Relaxed structures from a DFT study of an adlayer of Cp on Al-terminated NiAl(100)

They can include metastable forms and reference structures, such as a clean host or a free molecule. Learned potentials proposed many of the starting structures, and made any amorphous part.

A slab (Al72C20H20Ni54), relaxed in rev-vdW-DF2 with the first 72 atoms held:
166
Lattice="12.2214 0 0 0 12.2214 0 0 0 27.5" pbc="T T F"
Al 2.037 0 6
Al 6.111 0 6
Al 10.184 0 6
Al 0 2.037 6
Al 4.074 2.037 6
Al 8.148 2.037 6
Al 2.037 4.074 6
Al 6.111 4.074 6
Al 10.184 4.074 6
Al 0 6.111 6
Al 4.074 6.111 6
Al 8.148 6.111 6
Al 2.037 8.148 6
Al 6.111 8.148 6
Al 10.184 8.148 6
Al 0 10.184 6
Al 4.074 10.184 6
Al 8.148 10.184 6
Ni 0 0 7.44
Ni 4.074 0 7.44
Ni 8.148 0 7.44
Ni 2.037 2.037 7.44
Ni 6.111 2.037 7.44
Ni 10.184 2.037 7.44
Ni 0 4.074 7.44
Ni 4.074 4.074 7.44
Ni 8.148 4.074 7.44
Ni 2.037 6.111 7.44
Ni 6.111 6.111 7.44
Ni 10.184 6.111 7.44
Ni 0 8.148 7.44
Ni 4.074 8.148 7.44
Ni 8.148 8.148 7.44
Ni 2.037 10.184 7.44
Ni 6.111 10.184 7.44
Ni 10.184 10.184 7.44
Al 2.037 0 8.881
Al 6.111 0 8.881
Al 10.184 0 8.881
Al 0 2.037 8.881
Al 4.074 2.037 8.881
Al 8.148 2.037 8.881
Al 2.037 4.074 8.881
Al 6.111 4.074 8.881
Al 10.184 4.074 8.881
Al 0 6.111 8.881
Al 4.074 6.111 8.881
Al 8.148 6.111 8.881
Al 2.037 8.148 8.881
Al 6.111 8.148 8.881
Al 10.184 8.148 8.881
Al 0 10.184 8.881
Al 4.074 10.184 8.881
Al 8.148 10.184 8.881
Ni 0 0 10.321
Ni 4.074 0 10.321
Ni 8.148 0 10.321
Ni 2.037 2.037 10.321
Ni 6.111 2.037 10.321
Ni 10.184 2.037 10.321
Ni 0 4.074 10.321
Ni 4.074 4.074 10.321
Ni 8.148 4.074 10.321
Ni 2.037 6.111 10.321
Ni 6.111 6.111 10.321
Ni 10.184 6.111 10.321
Ni 0 8.148 10.321
Ni 4.074 8.148 10.321
Ni 8.148 8.148 10.321
Ni 2.037 10.184 10.321
Ni 6.111 10.184 10.321
Ni 10.184 10.184 10.321
Al 2.033 0.014 11.74
Al 6.096 0.002 11.734
Al 8.144 2.043 11.747
Al 6.12 4.067 11.747
Al 4.073 6.127 11.739
Al 8.132 6.114 11.737
Al 10.192 8.153 11.744
Al 12.216 10.175 11.742
Al 10.187 0.002 11.757
Al 0.004 2.034 11.751
Al 4.083 2.033 11.755
Al 2.032 4.077 11.752
Al 10.189 4.063 11.753
Al 0.006 6.113 11.751
Al 2.035 8.143 11.753
Al 6.11 8.146 11.761
Al 4.085 10.186 11.758
Al 8.143 10.175 11.752
Ni 4.073 4.093 13.131
Ni 10.166 6.102 13.119
Ni 2.042 10.203 13.127
Ni 8.135 12.212 13.12
Ni 6.111 2.042 13.199
Ni 10.154 2.034 13.205
Ni 2.092 2.057 13.201
Ni 0.012 4.11 13.206
Ni 8.162 4.072 13.248
Ni 6.098 6.056 13.216
Ni 0.014 8.136 13.178
Ni 4.031 8.166 13.212
Ni 8.194 8.16 13.218
Ni 6.112 10.216 13.234
Ni 10.18 10.193 13.223
Ni 12.202 12.163 13.217
Ni 2.036 6.108 13.256
Ni 4.058 12.216 13.255
Al 6.129 0.027 14.548
Al 0.009 2.027 14.485
Al 8.154 6.125 14.548
Al 6.112 8.132 14.51
Al 2.008 0.01 14.556
Al 8.15 2.017 14.608
Al 6.106 4.046 14.618
Al 2.03 4.053 14.623
Al 10.223 4.065 14.62
Al 4.083 6.122 14.56
Al 12.205 6.126 14.641
Al 10.225 8.137 14.6
Al 0.002 10.143 14.6
Al 4.074 10.165 14.639
Al 8.154 10.185 14.622
Al 10.181 0.013 14.655
Al 4.088 2.048 14.653
Al 2.017 8.161 14.65
C 9.248 0 16.475
C 8.272 1.232 16.515
C 4.066 2.986 16.477
C 2.819 3.938 16.527
C 5.311 3.947 16.528
C 10.326 4.87 16.524
C 11.279 6.116 16.469
C 10.321 7.359 16.514
C 2.014 9.098 16.474
C 0.755 10.03 16.528
C 3.244 10.078 16.523
C 8.313 10.964 16.536
C 6.937 0.649 16.814
C 3.367 5.273 16.844
C 4.744 5.282 16.838
C 8.989 5.423 16.831
C 8.987 6.801 16.826
C 1.276 11.368 16.849
C 2.654 11.412 16.817
C 6.974 11.493 16.849
H 3.24 0.072 17.099
H 6.061 1.242 17.09
H 8.125 4.811 17.105
H 2.75 6.136 17.114
H 5.347 6.153 17.113
H 8.12 7.413 17.094
H 6.118 10.865 17.111
H 0.642 12.219 17.113
H 8.567 2.017 17.233
H 2.024 3.622 17.222
H 6.088 3.641 17.249
H 10.638 4.08 17.225
H 10.629 8.15 17.218
H 12.172 9.699 17.203
H 8.647 10.167 17.219
H 9.93 0.017 17.343
H 11.963 6.121 17.336
H 2.023 8.421 17.348
H 4.009 9.786 17.263
H 4.064 2.319 17.359

A slab (Al72C25H25Ni54), relaxed in rev-vdW-DF2 with the first 72 atoms held:
176
Lattice="12.2214 0 0 0 12.2214 0 0 0 27.5" pbc="T T F"
Al 2.037 0 6
Al 6.111 0 6
Al 10.184 0 6
Al 0 2.037 6
Al 4.074 2.037 6
Al 8.148 2.037 6
Al 2.037 4.074 6
Al 6.111 4.074 6
Al 10.184 4.074 6
Al 0 6.111 6
Al 4.074 6.111 6
Al 8.148 6.111 6
Al 2.037 8.148 6
Al 6.111 8.148 6
Al 10.184 8.148 6
Al 0 10.184 6
Al 4.074 10.184 6
Al 8.148 10.184 6
Ni 0 0 7.44
Ni 4.074 0 7.44
Ni 8.148 0 7.44
Ni 2.037 2.037 7.44
Ni 6.111 2.037 7.44
Ni 10.184 2.037 7.44
Ni 0 4.074 7.44
Ni 4.074 4.074 7.44
Ni 8.148 4.074 7.44
Ni 2.037 6.111 7.44
Ni 6.111 6.111 7.44
Ni 10.184 6.111 7.44
Ni 0 8.148 7.44
Ni 4.074 8.148 7.44
Ni 8.148 8.148 7.44
Ni 2.037 10.184 7.44
Ni 6.111 10.184 7.44
Ni 10.184 10.184 7.44
Al 2.037 0 8.881
Al 6.111 0 8.881
Al 10.184 0 8.881
Al 0 2.037 8.881
Al 4.074 2.037 8.881
Al 8.148 2.037 8.881
Al 2.037 4.074 8.881
Al 6.111 4.074 8.881
Al 10.184 4.074 8.881
Al 0 6.111 8.881
Al 4.074 6.111 8.881
Al 8.148 6.111 8.881
Al 2.037 8.148 8.881
Al 6.111 8.148 8.881
Al 10.184 8.148 8.881
Al 0 10.184 8.881
Al 4.074 10.184 8.881
Al 8.148 10.184 8.881
Ni 0 0 10.321
Ni 4.074 0 10.321
Ni 8.148 0 10.321
Ni 2.037 2.037 10.321
Ni 6.111 2.037 10.321
Ni 10.184 2.037 10.321
Ni 0 4.074 10.321
Ni 4.074 4.074 10.321
Ni 8.148 4.074 10.321
Ni 2.037 6.111 10.321
Ni 6.111 6.111 10.321
Ni 10.184 6.111 10.321
Ni 0 8.148 10.321
Ni 4.074 8.148 10.321
Ni 8.148 8.148 10.321
Ni 2.037 10.184 10.321
Ni 6.111 10.184 10.321
Ni 10.184 10.184 10.321
Al 2.032 0.009 11.723
Al 4.074 2.02 11.726
Al 8.135 2.043 11.737
Al -0.001 2.055 11.747
Al 6.128 4.079 11.721
Al 6.095 8.145 11.727
Al 4.088 10.178 11.728
Al 8.15 10.201 11.731
Al 10.186 12.207 11.718
Al 2.032 4.087 11.76
Al 10.196 4.083 11.764
Al -0.001 6.115 11.781
Al 4.056 6.111 11.758
Al 8.167 6.114 11.759
Al 2.024 8.138 11.767
Al 10.191 8.136 11.767
Al 12.22 10.165 11.758
Al 6.111 12.219 11.75
Ni -0.001 -0.001 13.148
Ni 10.161 2.013 13.101
Ni 4.106 4.04 13.097
Ni 6.113 6.114 13.15
Ni 8.12 8.182 13.106
Ni 2.062 10.206 13.103
Ni 8.175 0.022 13.202
Ni 2.03 2.044 13.194
Ni 6.106 2.066 13.194
Ni 0.016 4.104 13.243
Ni 8.166 4.088 13.212
Ni 4.056 8.135 13.223
Ni 6.125 10.153 13.202
Ni 10.192 10.173 13.219
Ni 4.042 12.204 13.19
Ni 2.009 6.118 13.273
Ni 10.21 6.093 13.27
Ni 12.205 8.129 13.274
Al 6.106 0 14.512
Al 10.215 0.008 14.526
Al 4.081 2.019 14.547
Al 6.121 4.11 14.541
Al 4.075 10.195 14.546
Al 2.002 0.012 14.555
Al 8.134 2.044 14.586
Al 12.205 2.037 14.587
Al 10.181 4.04 14.64
Al 2.083 4.055 14.617
Al 4.081 6.075 14.621
Al 8.139 6.135 14.63
Al 6.097 8.113 14.558
Al 2.035 8.178 14.627
Al 10.154 8.151 14.627
Al 0.019 10.2 14.63
Al 8.143 10.201 14.557
Al 0 6.121 14.803
C 10.18 3.065 16.442
C 3.022 4.015 16.443
C 4.153 5.122 16.442
C 8.066 7.096 16.447
C 9.218 8.17 16.446
C 0.968 10.281 16.445
C 11.358 2.02 16.457
C 8.882 2.222 16.534
C 6.76 7.932 16.546
C 2.008 9.108 16.456
C 1.836 11.573 16.528
C 3.775 2.7 16.611
C 5.468 4.327 16.574
C 10.674 0.698 16.703
H 0.183 4.635 16.696
C 8.522 9.48 16.685
C 3.328 9.76 16.722
C 9.305 0.873 16.843
C 5.135 2.973 16.844
C 3.184 11.132 16.85
C 0.038 5.713 16.897
C 7.156 9.282 16.862
H 11.198 12.016 17.028
H 8.604 0.081 17.118
H 1.45 0.187 17.13
H 3.295 1.824 17.06
H 5.866 2.207 17.123
H 6.339 4.771 17.072
H 5.918 7.512 17.113
H 4.211 9.212 17.064
H 9.049 10.353 17.076
H 4 11.808 17.123
H 12.102 2.235 17.246
H 8.077 2.625 17.166
H 9.974 7.983 17.221
H 1.765 8.351 17.211
H 6.459 10.075 17.151
H 10.259 3.721 17.319
H 2.32 4.15 17.281
H 4.048 5.805 17.306
H 8.151 6.429 17.325
H 0.298 10.195 17.322
H 10.042 5.674 17.394
H 2.171 6.248 17.488
C 11.041 5.977 17.688
C 1.116 6.282 17.733
C 11.367 6.668 18.822
C 0.576 6.858 18.85
H 10.667 7.019 19.581
H 1.128 7.373 19.636

A slab (Al72C25H25Ni54), relaxed in rev-vdW-DF2 with the first 72 atoms held:
176
Lattice="12.2214 0 0 0 12.2214 0 0 0 27.5" pbc="T T F"
Al 2.037 0 6
Al 6.111 0 6
Al 10.184 0 6
Al 0 2.037 6
Al 4.074 2.037 6
Al 8.148 2.037 6
Al 2.037 4.074 6
Al 6.111 4.074 6
Al 10.184 4.074 6
Al 0 6.111 6
Al 4.074 6.111 6
Al 8.148 6.111 6
Al 2.037 8.148 6
Al 6.111 8.148 6
Al 10.184 8.148 6
Al 0 10.184 6
Al 4.074 10.184 6
Al 8.148 10.184 6
Ni 0 0 7.44
Ni 4.074 0 7.44
Ni 8.148 0 7.44
Ni 2.037 2.037 7.44
Ni 6.111 2.037 7.44
Ni 10.184 2.037 7.44
Ni 0 4.074 7.44
Ni 4.074 4.074 7.44
Ni 8.148 4.074 7.44
Ni 2.037 6.111 7.44
Ni 6.111 6.111 7.44
Ni 10.184 6.111 7.44
Ni 0 8.148 7.44
Ni 4.074 8.148 7.44
Ni 8.148 8.148 7.44
Ni 2.037 10.184 7.44
Ni 6.111 10.184 7.44
Ni 10.184 10.184 7.44
Al 2.037 0 8.881
Al 6.111 0 8.881
Al 10.184 0 8.881
Al 0 2.037 8.881
Al 4.074 2.037 8.881
Al 8.148 2.037 8.881
Al 2.037 4.074 8.881
Al 6.111 4.074 8.881
Al 10.184 4.074 8.881
Al 0 6.111 8.881
Al 4.074 6.111 8.881
Al 8.148 6.111 8.881
Al 2.037 8.148 8.881
Al 6.111 8.148 8.881
Al 10.184 8.148 8.881
Al 0 10.184 8.881
Al 4.074 10.184 8.881
Al 8.148 10.184 8.881
Ni 0 0 10.321
Ni 4.074 0 10.321
Ni 8.148 0 10.321
Ni 2.037 2.037 10.321
Ni 6.111 2.037 10.321
Ni 10.184 2.037 10.321
Ni 0 4.074 10.321
Ni 4.074 4.074 10.321
Ni 8.148 4.074 10.321
Ni 2.037 6.111 10.321
Ni 6.111 6.111 10.321
Ni 10.184 6.111 10.321
Ni 0 8.148 10.321
Ni 4.074 8.148 10.321
Ni 8.148 8.148 10.321
Ni 2.037 10.184 10.321
Ni 6.111 10.184 10.321
Ni 10.184 10.184 10.321
Al 2.031 0.007 11.731
Al 6.112 0.002 11.735
Al 4.066 2.025 11.723
Al 8.137 2.045 11.721
Al 6.129 4.084 11.722
Al 6.098 8.145 11.715
Al 4.076 10.179 11.743
Al 8.148 10.195 11.729
Al 12.212 10.167 11.739
Al 10.195 12.213 11.732
Al -0.001 2.053 11.759
Al 2.029 4.081 11.763
Al 10.201 4.091 11.766
Al 0 6.111 11.788
Al 4.058 6.112 11.758
Al 8.173 6.112 11.758
Al 2.023 8.132 11.764
Al 10.196 8.134 11.775
Ni 10.159 2.027 13.105
Ni 4.1 4.042 13.1
Ni 8.121 8.176 13.102
Ni 2.036 10.189 13.106
Ni 0.009 0.007 13.172
Ni 8.176 0.006 13.171
Ni 2.021 2.035 13.213
Ni 6.098 2.076 13.181
Ni 8.174 4.091 13.227
Ni 6.118 6.118 13.152
Ni 4.067 8.152 13.208
Ni 6.107 10.162 13.183
Ni 10.173 10.173 13.205
Ni 4.051 12.21 13.158
Ni 0.021 4.093 13.265
Ni 2.021 6.104 13.266
Ni 10.22 6.111 13.296
Ni 12.208 8.119 13.301
Al 6.106 0.014 14.481
Al 4.086 2.012 14.543
Al 8.142 2.02 14.517
Al 6.126 4.108 14.539
Al 6.099 8.129 14.521
Al 0.024 10.203 14.544
Al 2.039 0.003 14.578
Al 12.187 2.019 14.645
Al 2.086 4.045 14.626
Al 10.193 4.047 14.627
Al 4.089 6.082 14.619
Al 8.139 6.156 14.62
Al 2.077 8.172 14.616
Al 4.092 10.223 14.624
Al 8.122 10.211 14.562
Al 10.208 12.205 14.57
Al 10.141 8.177 14.673
Al 0.029 6.127 14.805
C 3.027 4.015 16.447
C 4.162 5.118 16.436
C 3.183 10.269 16.445
C 10.224 0.699 16.492
C 11.195 1.933 16.46
C 10.246 3.179 16.506
C 8.065 7.071 16.47
C 9.112 8.255 16.452
C 2.294 8.997 16.515
C 8.26 9.546 16.536
C 2.171 11.465 16.474
C 3.774 2.704 16.625
C 5.48 4.316 16.553
H 0.209 4.703 16.723
C 6.731 7.761 16.663
C 8.888 1.26 16.776
C 8.896 2.638 16.77
C 5.132 2.96 16.84
C 6.909 9.132 16.82
C 0.942 9.462 16.83
C 0.851 10.837 16.759
C 0.103 5.787 16.912
H 8.018 0.649 17.033
H 3.293 1.813 17.041
H 5.831 7.245 17.012
H 5.854 2.187 17.124
H 8.043 3.261 17.052
H 6.332 4.759 17.083
H 0.119 8.799 17.112
H 6.1 9.823 17.076
H 8.652 10.383 17.131
H 12.192 11.405 17.058
H 2.42 0.025 17.21
H 2.663 8.202 17.172
H 10.482 12.128 17.211
H 11.865 1.928 17.339
H 10.534 3.921 17.259
H 2.325 4.155 17.283
H 4.069 5.791 17.309
H 10.101 5.882 17.349
H 8.241 6.363 17.3
H 9.79 8.191 17.313
H 3.863 10.316 17.315
H 2.245 6.203 17.546
C 11.106 6.138 17.663
C 1.19 6.313 17.76
C 11.443 6.839 18.789
C 0.66 6.94 18.853
H 10.747 7.25 19.521
H 1.224 7.438 19.642

A slab (Al72C25H25Ni54), relaxed in rev-vdW-DF2 with the first 72 atoms held:
176
Lattice="12.2214 0 0 0 12.2214 0 0 0 27.5" pbc="T T F"
Al 2.037 0 6
Al 6.111 0 6
Al 10.184 0 6
Al 0 2.037 6
Al 4.074 2.037 6
Al 8.148 2.037 6
Al 2.037 4.074 6
Al 6.111 4.074 6
Al 10.184 4.074 6
Al 0 6.111 6
Al 4.074 6.111 6
Al 8.148 6.111 6
Al 2.037 8.148 6
Al 6.111 8.148 6
Al 10.184 8.148 6
Al 0 10.184 6
Al 4.074 10.184 6
Al 8.148 10.184 6
Ni 0 0 7.44
Ni 4.074 0 7.44
Ni 8.148 0 7.44
Ni 2.037 2.037 7.44
Ni 6.111 2.037 7.44
Ni 10.184 2.037 7.44
Ni 0 4.074 7.44
Ni 4.074 4.074 7.44
Ni 8.148 4.074 7.44
Ni 2.037 6.111 7.44
Ni 6.111 6.111 7.44
Ni 10.184 6.111 7.44
Ni 0 8.148 7.44
Ni 4.074 8.148 7.44
Ni 8.148 8.148 7.44
Ni 2.037 10.184 7.44
Ni 6.111 10.184 7.44
Ni 10.184 10.184 7.44
Al 2.037 0 8.881
Al 6.111 0 8.881
Al 10.184 0 8.881
Al 0 2.037 8.881
Al 4.074 2.037 8.881
Al 8.148 2.037 8.881
Al 2.037 4.074 8.881
Al 6.111 4.074 8.881
Al 10.184 4.074 8.881
Al 0 6.111 8.881
Al 4.074 6.111 8.881
Al 8.148 6.111 8.881
Al 2.037 8.148 8.881
Al 6.111 8.148 8.881
Al 10.184 8.148 8.881
Al 0 10.184 8.881
Al 4.074 10.184 8.881
Al 8.148 10.184 8.881
Ni 0 0 10.321
Ni 4.074 0 10.321
Ni 8.148 0 10.321
Ni 2.037 2.037 10.321
Ni 6.111 2.037 10.321
Ni 10.184 2.037 10.321
Ni 0 4.074 10.321
Ni 4.074 4.074 10.321
Ni 8.148 4.074 10.321
Ni 2.037 6.111 10.321
Ni 6.111 6.111 10.321
Ni 10.184 6.111 10.321
Ni 0 8.148 10.321
Ni 4.074 8.148 10.321
Ni 8.148 8.148 10.321
Ni 2.037 10.184 10.321
Ni 6.111 10.184 10.321
Ni 10.184 10.184 10.321
Al 2.03 0.006 11.732
Al 6.111 0.002 11.735
Al 4.065 2.024 11.725
Al 8.136 2.045 11.721
Al 6.129 4.083 11.721
Al 6.098 8.145 11.714
Al 4.075 10.179 11.743
Al 8.148 10.195 11.728
Al 12.212 10.166 11.739
Al 10.194 12.212 11.731
Al -0.001 2.053 11.759
Al 2.029 4.08 11.763
Al 10.201 4.09 11.767
Al 0 6.11 11.788
Al 4.058 6.111 11.757
Al 8.173 6.111 11.759
Al 2.023 8.13 11.763
Al 10.195 8.133 11.775
Ni 10.158 2.026 13.106
Ni 4.101 4.041 13.1
Ni 8.12 8.175 13.102
Ni 2.036 10.186 13.105
Ni 0.008 0.006 13.17
Ni 8.175 0.006 13.171
Ni 2.019 2.033 13.213
Ni 6.095 2.075 13.182
Ni 8.174 4.091 13.229
Ni 6.119 6.117 13.152
Ni 4.068 8.152 13.206
Ni 6.106 10.161 13.182
Ni 10.172 10.172 13.204
Ni 4.05 12.209 13.159
Ni 0.02 4.091 13.265
Ni 2.021 6.1 13.264
Ni 10.22 6.109 13.299
Ni 12.207 8.118 13.301
Al 6.105 0.011 14.481
Al 4.082 2.008 14.55
Al 8.14 2.019 14.518
Al 6.123 4.106 14.535
Al 6.098 8.129 14.521
Al 0.023 10.202 14.544
Al 2.036 0 14.579
Al 12.187 2.016 14.646
Al 2.085 4.043 14.629
Al 10.193 4.044 14.628
Al 4.088 6.082 14.615
Al 8.138 6.155 14.623
Al 2.077 8.169 14.613
Al 4.09 10.222 14.625
Al 8.121 10.21 14.56
Al 10.207 12.203 14.569
Al 10.14 8.177 14.673
Al 0.032 6.125 14.805
C 3.038 4.008 16.444
C 4.157 5.127 16.437
C 3.181 10.261 16.446
C 10.225 0.693 16.492
C 11.195 1.927 16.46
C 10.244 3.172 16.506
C 8.059 7.075 16.47
C 9.11 8.258 16.451
C 2.301 8.983 16.52
C 8.261 9.549 16.538
C 2.159 11.451 16.471
C 3.808 2.698 16.601
C 5.478 4.347 16.574
H 0.211 4.691 16.717
C 6.725 7.77 16.658
C 0.841 10.81 16.749
C 8.889 1.251 16.778
C 8.894 2.628 16.769
C 5.163 2.99 16.843
C 6.909 9.14 16.82
C 0.948 9.436 16.835
C 0.103 5.774 16.912
H 8.02 0.637 17.034
H 5.826 7.258 17.012
H 3.347 1.815 17.055
H 5.899 2.233 17.13
H 8.041 3.25 17.053
H 6.343 4.808 17.066
H 0.131 8.766 17.115
H 6.102 9.834 17.076
H 8.655 10.388 17.128
H 12.178 11.369 17.054
H 2.4 0.009 17.214
H 2.677 8.181 17.165
H 10.487 12.12 17.209
H 11.864 1.923 17.339
H 10.53 3.91 17.263
H 2.344 4.13 17.29
H 4.047 5.811 17.3
H 10.094 5.876 17.301
H 8.232 6.373 17.306
H 9.789 8.192 17.312
H 3.86 10.315 17.316
C 11.093 6.125 17.639
H 2.234 6.175 17.596
C 1.175 6.292 17.783
C 11.408 6.821 18.775
C 0.624 6.915 18.869
H 10.698 7.231 19.493
H 1.174 7.405 19.672

A slab (Al72C25H25Ni54), relaxed in rev-vdW-DF2 with the first 72 atoms held:
176
Lattice="12.2214 0 0 0 12.2214 0 0 0 27.5" pbc="T T F"
Al 2.037 0 6
Al 6.111 0 6
Al 10.184 0 6
Al 0 2.037 6
Al 4.074 2.037 6
Al 8.148 2.037 6
Al 2.037 4.074 6
Al 6.111 4.074 6
Al 10.184 4.074 6
Al 0 6.111 6
Al 4.074 6.111 6
Al 8.148 6.111 6
Al 2.037 8.148 6
Al 6.111 8.148 6
Al 10.184 8.148 6
Al 0 10.184 6
Al 4.074 10.184 6
Al 8.148 10.184 6
Ni 0 0 7.44
Ni 4.074 0 7.44
Ni 8.148 0 7.44
Ni 2.037 2.037 7.44
Ni 6.111 2.037 7.44
Ni 10.184 2.037 7.44
Ni 0 4.074 7.44
Ni 4.074 4.074 7.44
Ni 8.148 4.074 7.44
Ni 2.037 6.111 7.44
Ni 6.111 6.111 7.44
Ni 10.184 6.111 7.44
Ni 0 8.148 7.44
Ni 4.074 8.148 7.44
Ni 8.148 8.148 7.44
Ni 2.037 10.184 7.44
Ni 6.111 10.184 7.44
Ni 10.184 10.184 7.44
Al 2.037 0 8.881
Al 6.111 0 8.881
Al 10.184 0 8.881
Al 0 2.037 8.881
Al 4.074 2.037 8.881
Al 8.148 2.037 8.881
Al 2.037 4.074 8.881
Al 6.111 4.074 8.881
Al 10.184 4.074 8.881
Al 0 6.111 8.881
Al 4.074 6.111 8.881
Al 8.148 6.111 8.881
Al 2.037 8.148 8.881
Al 6.111 8.148 8.881
Al 10.184 8.148 8.881
Al 0 10.184 8.881
Al 4.074 10.184 8.881
Al 8.148 10.184 8.881
Ni 0 0 10.321
Ni 4.074 0 10.321
Ni 8.148 0 10.321
Ni 2.037 2.037 10.321
Ni 6.111 2.037 10.321
Ni 10.184 2.037 10.321
Ni 0 4.074 10.321
Ni 4.074 4.074 10.321
Ni 8.148 4.074 10.321
Ni 2.037 6.111 10.321
Ni 6.111 6.111 10.321
Ni 10.184 6.111 10.321
Ni 0 8.148 10.321
Ni 4.074 8.148 10.321
Ni 8.148 8.148 10.321
Ni 2.037 10.184 10.321
Ni 6.111 10.184 10.321
Ni 10.184 10.184 10.321
Al 2.026 0 11.736
Al 6.105 0 11.732
Al 4.076 2.023 11.723
Al 8.149 2.044 11.744
Al 0.011 2.061 11.734
Al 6.13 4.082 11.721
Al 6.093 8.143 11.717
Al 4.073 10.176 11.742
Al 8.143 10.192 11.731
Al 12.211 10.174 11.748
Al 10.187 12.215 11.728
Al 2.029 4.083 11.765
Al 10.2 4.093 11.768
Al 0.003 6.117 11.787
Al 4.058 6.112 11.761
Al 8.171 6.108 11.761
Al 2.024 8.128 11.752
Al 10.192 8.133 11.772
Ni 10.194 2.035 13.108
Ni 4.105 4.04 13.101
Ni 8.121 8.17 13.101
Ni 2.035 10.176 13.109
Ni 8.16 0.008 13.153
Ni 12.214 0.022 13.164
Ni 2.052 2.03 13.198
Ni 6.121 2.073 13.18
Ni 8.17 4.069 13.216
Ni 6.109 6.113 13.157
Ni 4.055 8.146 13.238
Ni 6.092 10.159 13.187
Ni 10.168 10.175 13.202
Ni 4.038 12.205 13.165
Ni 0.014 4.123 13.282
Ni 2.027 6.095 13.274
Ni 10.225 6.106 13.298
Ni 12.2 8.143 13.284
Al 6.107 0.008 14.475
Al 4.106 2.002 14.541
Al 12.206 2.039 14.543
Al 6.134 4.097 14.538
Al 6.106 8.127 14.518
Al 2.016 0.009 14.603
Al 10.175 -0.001 14.555
Al 8.14 2.004 14.623
Al 2.096 4.03 14.629
Al 10.16 4.04 14.642
Al 4.089 6.071 14.636
Al 8.138 6.137 14.612
Al 2.045 8.182 14.575
Al 4.069 10.227 14.613
Al 8.119 10.22 14.57
Al 12.216 10.226 14.573
Al 10.127 8.176 14.671
Al 0.035 6.167 14.79
C 9.049 1.95 16.446
C 3.047 3.972 16.447
C 4.175 5.086 16.447
C 2.029 11.359 16.439
C 9.975 0.69 16.487
C 10.026 3.173 16.523
C 8.079 7.032 16.472
C 9.103 8.234 16.454
C 8.224 9.512 16.518
C 3.229 10.341 16.486
C 0.75 10.467 16.504
C 3.808 2.659 16.607
C 5.495 4.293 16.562
H 0.223 4.762 16.585
C 6.741 7.688 16.687
C 11.305 1.2 16.836
C 11.351 2.574 16.836
C 5.166 2.934 16.831
C 2.587 9.016 16.753
C 1.211 9.127 16.814
C 6.875 9.062 16.806
C 0.136 5.818 16.884
H 3.338 1.766 17.035
H 5.847 7.147 17.006
H 12.156 0.579 17.115
H 5.906 2.175 17.104
H 6.363 4.728 17.074
H 3.135 8.132 17.087
H 0.536 8.315 17.08
H 6.051 9.736 17.06
H 12.141 10.797 17.145
H 9.63 12.088 17.131
H 12.219 3.123 17.208
H 8.583 10.336 17.151
H 8.364 1.953 17.314
H 9.724 3.925 17.266
H 2.353 4.102 17.293
H 4.075 5.747 17.329
H 10.134 5.906 17.273
H 8.274 6.305 17.281
H 9.779 8.188 17.32
H 3.978 10.599 17.255
H 2.075 12.048 17.303
H 2.275 6.129 17.601
C 11.132 6.112 17.639
C 1.217 6.215 17.808
C 11.454 6.676 18.845
C 0.671 6.725 18.954
H 10.748 7.022 19.6
H 1.226 7.122 19.804
